Calculated properties

YPt2B2C [I4/mmm, No. 139] by DFT (r2SCAN) → plasma frequency 5.15 eV, rms Fermi velocity 5.81 ×10⁵ m/s, resistivity times mean free path 12.5 ×10⁻¹⁶ Ω m², lowest plasma frequency 5.07 eV, highest plasma frequency 5.31 eV, resistivity times mean free path along best axis 12.4 ×10⁻¹⁶ Ω m²
Zr5NiRu4 [P4/mmm, No. 123] by DFT (r2SCAN) → plasma frequency 3.18 eV, rms Fermi velocity 4.74 ×10⁵ m/s, resistivity times mean free path 26.1 ×10⁻¹⁶ Ω m², lowest plasma frequency 2.85 eV, highest plasma frequency 3.33 eV, resistivity times mean free path along best axis 24.7 ×10⁻¹⁶ Ω m²
Hf4NS5 [C2/m, No. 12] by DFT (r2SCAN) → plasma frequency 2.58 eV, rms Fermi velocity 4.57 ×10⁵ m/s, resistivity times mean free path 35.8 ×10⁻¹⁶ Ω m², lowest plasma frequency 1.27 eV, highest plasma frequency 3.78 eV, resistivity times mean free path along best axis 17.3 ×10⁻¹⁶ Ω m²
Sc3Ir [Immm, No. 71] by DFT (r2SCAN) → plasma frequency 4.17 eV, rms Fermi velocity 4.02 ×10⁵ m/s, resistivity times mean free path 12.0 ×10⁻¹⁶ Ω m², lowest plasma frequency 3.84 eV, highest plasma frequency 4.74 eV, resistivity times mean free path along best axis 10.0 ×10⁻¹⁶ Ω m²
Y5In2Si [Pbam, No. 55] by DFT (r2SCAN) → plasma frequency 1.82 eV, rms Fermi velocity 2.47 ×10⁵ m/s, resistivity times mean free path 39.1 ×10⁻¹⁶ Ω m², lowest plasma frequency 1.51 eV, highest plasma frequency 2.03 eV, resistivity times mean free path along best axis 33.9 ×10⁻¹⁶ Ω m²
Ni2CuBi4 [Cmcm, No. 63] by r2SCAN+rVV10 → plasma frequency 3.64 eV, rms Fermi velocity 5.64 ×10⁵ m/s, resistivity times mean free path 23.1 ×10⁻¹⁶ Ω m², lowest plasma frequency 2.82 eV, highest plasma frequency 4.74 eV, resistivity times mean free path along best axis 14.4 ×10⁻¹⁶ Ω m²
ScZn4 [I4/mmm, No. 139] by DFT (r2SCAN) → plasma frequency 6.65 eV, rms Fermi velocity 7.52 ×10⁵ m/s, resistivity times mean free path 8.77 ×10⁻¹⁶ Ω m², lowest plasma frequency 5.74 eV, highest plasma frequency 7.05 eV, resistivity times mean free path along best axis 7.81 ×10⁻¹⁶ Ω m²
Sc6RhZn5 [Cmmm] by DFT (r2SCAN) → plasma frequency 3.41 eV, rms Fermi velocity 3.68 ×10⁵ m/s, resistivity times mean free path 16.3 ×10⁻¹⁶ Ω m², lowest plasma frequency 3.03 eV, highest plasma frequency 3.79 eV, resistivity times mean free path along best axis 13.5 ×10⁻¹⁶ Ω m²
Ta2NbAl [P4/mmm, No. 123] by DFT (r2SCAN) → plasma frequency 4.15 eV, rms Fermi velocity 4.92 ×10⁵ m/s, resistivity times mean free path 15.0 ×10⁻¹⁶ Ω m², lowest plasma frequency 3.91 eV, highest plasma frequency 4.61 eV, resistivity times mean free path along best axis 12.4 ×10⁻¹⁶ Ω m²
TbCo4B4 [P42/nmc] by DFT (r2SCAN) → plasma frequency 2.20 eV, rms Fermi velocity 2.16 ×10⁵ m/s, resistivity times mean free path 24.8 ×10⁻¹⁶ Ω m², lowest plasma frequency 1.43 eV, highest plasma frequency 2.50 eV, resistivity times mean free path along best axis 20.1 ×10⁻¹⁶ Ω m²
VPt2Al4 [R-3m, No. 166] by DFT (r2SCAN) → plasma frequency 4.63 eV, rms Fermi velocity 5.92 ×10⁵ m/s, resistivity times mean free path 15.1 ×10⁻¹⁶ Ω m², lowest plasma frequency 3.58 eV, highest plasma frequency 5.07 eV, resistivity times mean free path along best axis 13.0 ×10⁻¹⁶ Ω m²
Pt2TeS6 [P-31m] by r2SCAN+rVV10 → plasma frequency 0.65 eV, rms Fermi velocity 2.17 ×10⁵ m/s, resistivity times mean free path 263 ×10⁻¹⁶ Ω m²
Au12In3Sn [Pmm2] by DFT (r2SCAN) → plasma frequency 6.80 eV, rms Fermi velocity 10.7 ×10⁵ m/s, resistivity times mean free path 12.0 ×10⁻¹⁶ Ω m², lowest plasma frequency 6.20 eV, highest plasma frequency 7.82 eV, resistivity times mean free path along best axis 9.56 ×10⁻¹⁶ Ω m²
Sc5Mg2RuIr2 [P4/mbm] by DFT (r2SCAN) → plasma frequency 2.45 eV, rms Fermi velocity 2.12 ×10⁵ m/s, resistivity times mean free path 23.3 ×10⁻¹⁶ Ω m², lowest plasma frequency 1.85 eV, highest plasma frequency 3.35 eV, resistivity times mean free path along best axis 16.7 ×10⁻¹⁶ Ω m²
MnNiCuGa [F-43m, No. 216] by DFT (r2SCAN) → plasma frequency 6.37 eV, rms Fermi velocity 7.17 ×10⁵ m/s, resistivity times mean free path 9.05 ×10⁻¹⁶ Ω m², spin polarisation of current 54 %
Mo3Cr [Cmmm, No. 65] by DFT (r2SCAN) → plasma frequency 5.12 eV, rms Fermi velocity 6.80 ×10⁵ m/s, resistivity times mean free path 13.6 ×10⁻¹⁶ Ω m², lowest plasma frequency 4.48 eV, highest plasma frequency 5.44 eV, resistivity times mean free path along best axis 11.7 ×10⁻¹⁶ Ω m²
CaRh6Bi4 [P-6m2, No. 187] by DFT (r2SCAN) → plasma frequency 2.89 eV, rms Fermi velocity 3.66 ×10⁵ m/s, resistivity times mean free path 22.9 ×10⁻¹⁶ Ω m², lowest plasma frequency 2.77 eV, highest plasma frequency 3.12 eV, resistivity times mean free path along best axis 20.6 ×10⁻¹⁶ Ω m²
Ta4NbIr5 [P4/mmm, No. 123] by DFT (r2SCAN) → plasma frequency 7.22 eV, rms Fermi velocity 6.77 ×10⁵ m/s, resistivity times mean free path 6.80 ×10⁻¹⁶ Ω m², lowest plasma frequency 6.64 eV, highest plasma frequency 7.49 eV, resistivity times mean free path along best axis 6.06 ×10⁻¹⁶ Ω m²
BaAgAu10 [Pmmm, No. 47] by DFT (r2SCAN) → plasma frequency 4.74 eV, rms Fermi velocity 8.41 ×10⁵ m/s, resistivity times mean free path 19.5 ×10⁻¹⁶ Ω m², lowest plasma frequency 4.06 eV, highest plasma frequency 5.43 eV, resistivity times mean free path along best axis 15.5 ×10⁻¹⁶ Ω m²
Sc2MgAg2 [P4/mbm, No. 127] by DFT (r2SCAN) → plasma frequency 3.79 eV, rms Fermi velocity 3.24 ×10⁵ m/s, resistivity times mean free path 12.6 ×10⁻¹⁶ Ω m², lowest plasma frequency 3.28 eV, highest plasma frequency 4.65 eV, resistivity times mean free path along best axis 8.79 ×10⁻¹⁶ Ω m²
Sc3Co7Al2 [R-3m] by DFT (r2SCAN) → plasma frequency 2.03 eV, rms Fermi velocity 1.75 ×10⁵ m/s, resistivity times mean free path 23.2 ×10⁻¹⁶ Ω m², lowest plasma frequency 2.02 eV, highest plasma frequency 2.04 eV, resistivity times mean free path along best axis 21.1 ×10⁻¹⁶ Ω m²
Sr8Ag2In [C2/m, No. 12] by DFT (r2SCAN) → plasma frequency 2.05 eV, rms Fermi velocity 3.15 ×10⁵ m/s, resistivity times mean free path 39.4 ×10⁻¹⁶ Ω m², lowest plasma frequency 1.76 eV, highest plasma frequency 2.22 eV, resistivity times mean free path along best axis 35.3 ×10⁻¹⁶ Ω m²
ScRhCu4 [F-43m, No. 216] by DFT (r2SCAN) → plasma frequency 3.95 eV, rms Fermi velocity 3.70 ×10⁵ m/s, resistivity times mean free path 12.6 ×10⁻¹⁶ Ω m²
Rb4NaCe3S8 [R-3m, No. 166] by r2SCAN+rVV10 → plasma frequency 0.11 eV, rms Fermi velocity 0.10 ×10⁵ m/s, resistivity times mean free path 446 ×10⁻¹⁶ Ω m², lowest plasma frequency 0.02 eV, highest plasma frequency 0.14 eV, resistivity times mean free path along best axis 305 ×10⁻¹⁶ Ω m²
La6AuSn2 [P-62m, No. 189] by DFT (r2SCAN) → plasma frequency 1.77 eV, rms Fermi velocity 2.35 ×10⁵ m/s, resistivity times mean free path 40.0 ×10⁻¹⁶ Ω m², lowest plasma frequency 1.52 eV, highest plasma frequency 2.18 eV, resistivity times mean free path along best axis 26.5 ×10⁻¹⁶ Ω m²
VTeS2 [P2/m, No. 10] by r2SCAN+rVV10 → plasma frequency 3.95 eV, rms Fermi velocity 5.97 ×10⁵ m/s, resistivity times mean free path 25.4 ×10⁻¹⁶ Ω m², lowest plasma frequency 0.84 eV, highest plasma frequency 6.01 eV, resistivity times mean free path along best axis 14.3 ×10⁻¹⁶ Ω m²
Ba2ZnN [Pnma, No. 62] by r2SCAN+rVV10 → plasma frequency 1.93 eV, rms Fermi velocity 3.01 ×10⁵ m/s, resistivity times mean free path 41.8 ×10⁻¹⁶ Ω m², lowest plasma frequency 1.72 eV, highest plasma frequency 2.09 eV, resistivity times mean free path along best axis 37.5 ×10⁻¹⁶ Ω m²
Mg2AuZn [Cmcm, No. 63] by DFT (r2SCAN) → plasma frequency 6.11 eV, rms Fermi velocity 10.7 ×10⁵ m/s, resistivity times mean free path 14.9 ×10⁻¹⁶ Ω m², lowest plasma frequency 4.69 eV, highest plasma frequency 7.25 eV, resistivity times mean free path along best axis 11.6 ×10⁻¹⁶ Ω m²
In12Ga7Sn [R-3, No. 148] by DFT (r2SCAN) → plasma frequency 6.03 eV, rms Fermi velocity 8.75 ×10⁵ m/s, resistivity times mean free path 12.7 ×10⁻¹⁶ Ω m², lowest plasma frequency 5.96 eV, highest plasma frequency 6.15 eV, resistivity times mean free path along best axis 12.4 ×10⁻¹⁶ Ω m²
BaAu2GaAl [P4/nmm] by DFT (r2SCAN) → plasma frequency 4.45 eV, rms Fermi velocity 5.61 ×10⁵ m/s, resistivity times mean free path 15.3 ×10⁻¹⁶ Ω m², lowest plasma frequency 3.09 eV, highest plasma frequency 4.99 eV, resistivity times mean free path along best axis 12.0 ×10⁻¹⁶ Ω m²
TiCoPt2 [P4/mmm] by DFT (r2SCAN) → plasma frequency 2.92 eV, rms Fermi velocity 4.30 ×10⁵ m/s, resistivity times mean free path 30.4 ×10⁻¹⁶ Ω m², lowest plasma frequency 2.33 eV, highest plasma frequency 3.17 eV, resistivity times mean free path along best axis 24.9 ×10⁻¹⁶ Ω m²
BaSrAg5Al5 [Amm2, No. 38] by DFT (r2SCAN) → plasma frequency 3.02 eV, rms Fermi velocity 4.68 ×10⁵ m/s, resistivity times mean free path 27.0 ×10⁻¹⁶ Ω m², lowest plasma frequency 2.93 eV, highest plasma frequency 3.15 eV, resistivity times mean free path along best axis 25.6 ×10⁻¹⁶ Ω m²